## polar o-phase (Pca21) Hf0.5Zr0.5O2 (111) film with 3 layers of metal ions and vacuum on both sides, polar direction c, Hf/Zr/Hf/Zr plane sequence, each surface loses 4 O per 45 Å² cell and gains 2 F per O lost
one-shot HSE06 on r2SCAN+rVV10 orbitals and geometries results
remark: not checked against measurements; includes the effect of the field from its faces' net charge; it may have no barrier to the lower form; only metastable
excess energy per surface area (mean of both faces, relative to the crystal and free HF and H2O at 0 K): -0.731 J/m²
energy relative to the bulk monoclinic (P21/c) phase and free HF and H2O at 0 K: -279.0 meV per cation
energy change from the bare film (per O replaced by 2 F, taking up HF and giving off H2O, negative if favorable): -1.394 eV